DFT results

| crystal | space group | case | method | remark | result |
|---|---|---|---|---|---|
| Pb2AlTaO6 | Fm-3m | neutral O interstitial, 30-atom cell | CAM-B3LYP | - | calculated largest energy gap near the Fermi level 6.788 eV; calculated E_gap (HOMO-LUMO) 6.788 eV |
| Ge6Si3C | #119 | N_C, 1/5 substitution | HSE06 | - | substitution energy E_sub -0.1 eV |
| SrLa2 | P-3m1 | - | PBEsol | without LO-TO splitting | top zone-centre optical mode 98 cm-1 |
| VTiTa4O12 | #8 | - | PBEsol | doubtful | V/N 11 Å³ per atom |
| W2P3(100) | #12 | 10.4 Å slab | HSE06 | - | density of states within about 0.2 eV of the Fermi energy 0.269 states/eV per atom |
| BiSbSe4 | P-1 | - | PET-MAD-S 1.6+D3(BJ) (machine-learned potential) | - | V/N 29 Å³ per atom |
| Ti6GaC | R-3 | (11-20) surface, 7.7 Å film | HISS | doubtful: it includes the strain energy of another functional's geometry | surface energy 2.3 J/m² |
| Pd3Ti3SiGe2 | #189 | - | r2SCAN | - | mass density 7.698 g cm⁻³; mean nearest-neighbor separation 2.551 Å; length of lattice vector a 6.564 Å; c lattice constant 3.678 Å; mean Ge–neighbor distance (9 nearest neighbors) 2.637 Å; mean Si–neighbor distance (9 nearest neighbors) 2.546 Å |